Simulation summary

Crystal; Space group; Theory; Result
Cu2MoO5; C2/m; r2SCAN+U; "phonon mean free path at 50% cumulative lattice thermal conductivity at room temperature (BTE, r2SCAN+U) 10.1 nm; four-phonon contribution to the total scattering rate of heat-carrying phonons at room temperature (BTE, r2SCAN+U) 26.0 %; enhancement of lattice thermal conductivity by isotopic purification at room temperature (r2SCAN+U) 0.33 %"
Mn2TiO4; P4322; r2SCAN+U; "phonon mean free path at 50% cumulative lattice thermal conductivity at room temperature (BTE, r2SCAN+U) 92.6 nm; four-phonon contribution to the total scattering rate of heat-carrying phonons at room temperature (BTE, r2SCAN+U) 6.1 %"
MgCoTi(AsO4)3; R3c; r2SCAN+U; "phonon mean free path at 50% cumulative lattice thermal conductivity at room temperature (BTE, r2SCAN+U) 31.6 nm; four-phonon contribution to the total scattering rate of heat-carrying phonons at room temperature (BTE, r2SCAN+U) 16.8 %"
Y2Cu2O5; No. 62; r2SCAN+U; "phonon mean free path at 50% cumulative lattice thermal conductivity at room temperature (BTE, r2SCAN+U) 76.4 nm; four-phonon contribution to the total scattering rate of heat-carrying phonons at room temperature (BTE, r2SCAN+U) 4.5 %"
Rb2VO3; No. 63; r2SCAN+U; "phonon mean free path at 50% cumulative lattice thermal conductivity at room temperature (BTE, r2SCAN+U) 4.2 nm; four-phonon contribution to the total scattering rate of heat-carrying phonons at room temperature (BTE, r2SCAN+U) 15.5 %"
Cu5V2O10; No. 2; r2SCAN+U; "phonon mean free path at 50% cumulative lattice thermal conductivity at room temperature (BTE, r2SCAN+U) 8.7 nm; four-phonon contribution to the total scattering rate of heat-carrying phonons at room temperature (BTE, r2SCAN+U) 25.0 %; κ_L/κ_L,bulk for 50 nm grains at room temperature (r2SCAN+U) 78.8 %"
CuV2O6; No. 2; r2SCAN+U; "phonon mean free path at 50% cumulative lattice thermal conductivity at room temperature (BTE, r2SCAN+U) 6.0 nm; four-phonon contribution to the total scattering rate of heat-carrying phonons at room temperature (BTE, r2SCAN+U) 16.0 %"
Na5Co3F12; No. 189; r2SCAN+U; "phonon mean free path at 50% cumulative lattice thermal conductivity at room temperature (BTE, r2SCAN+U) 4.1 nm; four-phonon contribution to the total scattering rate of heat-carrying phonons at room temperature (BTE, r2SCAN+U) 19.6 %"
Ba2CrTaO6; P63/mmc; r2SCAN+U; "phonon mean free path at 50% cumulative lattice thermal conductivity at room temperature (BTE, r2SCAN+U) 60.2 nm; four-phonon contribution to the total scattering rate of heat-carrying phonons at room temperature (BTE, r2SCAN+U) 4.4 %"
NaCrO2; No. 194; r2SCAN+U; "phonon mean free path at 50% cumulative lattice thermal conductivity at room temperature (BTE, r2SCAN+U) 29.5 nm; four-phonon contribution to the total scattering rate of heat-carrying phonons at room temperature (BTE, r2SCAN+U) 6.0 %"
SrLaMnNbO6; Pc; r2SCAN+U; "phonon mean free path at 50% cumulative lattice thermal conductivity at room temperature (BTE, r2SCAN+U) 37.3 nm; four-phonon contribution to the total scattering rate of heat-carrying phonons at room temperature (BTE, r2SCAN+U) 8.0 %"
VO; No. 59; r2SCAN+U; "phonon mean free path at 50% cumulative lattice thermal conductivity at room temperature (BTE, r2SCAN+U) 76.1 nm; four-phonon contribution to the total scattering rate of heat-carrying phonons at room temperature (BTE, r2SCAN+U) 6.2 %"
SrNi2F6; P-31m; r2SCAN+U; "phonon mean free path at 50% cumulative lattice thermal conductivity at room temperature (BTE, r2SCAN+U) 20.9 nm; four-phonon contribution to the total scattering rate of heat-carrying phonons at room temperature (BTE, r2SCAN+U) 9.5 %"
Gd2MoO6; C2/c; r2SCAN+U; "phonon mean free path at 50% cumulative lattice thermal conductivity at room temperature (BTE, r2SCAN+U) 26.2 nm; four-phonon contribution to the total scattering rate of heat-carrying phonons at room temperature (BTE, r2SCAN+U) 5.0 %"
SrMgNi(PO4)2; No. 2; r2SCAN+U; "phonon mean free path at 50% cumulative lattice thermal conductivity at room temperature (BTE, r2SCAN+U) 24.8 nm; four-phonon contribution to the total scattering rate of heat-carrying phonons at room temperature (BTE, r2SCAN+U) 9.5 %"
monoclinic MnV2O6; -; r2SCAN+U; "phonon mean free path at 50% cumulative lattice thermal conductivity at room temperature (BTE, r2SCAN+U) 4.3 nm; four-phonon contribution to the total scattering rate of heat-carrying phonons at room temperature (BTE, r2SCAN+U) 9.6 %; enhancement of lattice thermal conductivity by isotopic purification at room temperature (r2SCAN+U) 0.1 %"
NiTi2O2(PO4)2; No. 14; r2SCAN+U; "phonon mean free path at 50% cumulative lattice thermal conductivity at room temperature (BTE, r2SCAN+U) 37.8 nm; four-phonon contribution to the total scattering rate of heat-carrying phonons at room temperature (BTE, r2SCAN+U) 8.8 %"
MnTiO3-II; -; r2SCAN+U; "phonon mean free path at 50% cumulative lattice thermal conductivity at room temperature (BTE, r2SCAN+U) 39.4 nm; four-phonon contribution to the total scattering rate of heat-carrying phonons at room temperature (BTE, r2SCAN+U) 5.5 %"
Ruddlesden–Popper Ca3Mn2O7; No. 36; r2SCAN+U; "phonon mean free path at 50% cumulative lattice thermal conductivity at room temperature (BTE, r2SCAN+U) 39.8 nm; four-phonon contribution to the total scattering rate of heat-carrying phonons at room temperature (BTE, r2SCAN+U) 8.9 %"
LiNiTiO4; No. 15; r2SCAN+U; "phonon mean free path at 50% cumulative lattice thermal conductivity at room temperature (BTE, r2SCAN+U) 33.1 nm; four-phonon contribution to the total scattering rate of heat-carrying phonons at room temperature (BTE, r2SCAN+U) 7.8 %"
MnO2; I4/m; r2SCAN+U; "phonon mean free path at 50% cumulative lattice thermal conductivity at room temperature (BTE, r2SCAN+U) 139.4 nm; four-phonon contribution to the total scattering rate of heat-carrying phonons at room temperature (BTE, r2SCAN+U) 3.3 %; enhancement of lattice thermal conductivity by isotopic purification at room temperature (r2SCAN+U) 0.1 %"
Sr3Cu2O5; No. 71; r2SCAN+U; "phonon mean free path at 50% cumulative lattice thermal conductivity at room temperature (BTE, r2SCAN+U) 27.4 nm; four-phonon contribution to the total scattering rate of heat-carrying phonons at room temperature (BTE, r2SCAN+U) 4.8 %"
CaNiP2O7; No. 2; r2SCAN+U; "phonon mean free path at 50% cumulative lattice thermal conductivity at room temperature (BTE, r2SCAN+U) 5.1 nm; four-phonon contribution to the total scattering rate of heat-carrying phonons at room temperature (BTE, r2SCAN+U) 14.6 %"
Co2P2O7; No. 14; r2SCAN+U; "phonon mean free path at 50% cumulative lattice thermal conductivity at room temperature (BTE, r2SCAN+U) 4.3 nm; four-phonon contribution to the total scattering rate of heat-carrying phonons at room temperature (BTE, r2SCAN+U) 19.6 %"